r2SCAN+rVV10 with HSE06 band edges gives monolayer WSe2 on AuIn2(111) (remark: this method failed a lab check: a barrier's change between two contacts, against spectra) an electron Schottky barrier of 0.760 eV and a hole Schottky barrier of 0.989 eV.
r2SCAN+rVV10 with HSE06 band edges predicts that TlInS2(10-12) with a Pt(110) overlayer, coincidence cell 2 (remark: this method failed a lab check: a barrier's change between two metals on one substrate) has an electron Schottky barrier of -0.132 eV and a hole Schottky barrier of 0.916 eV.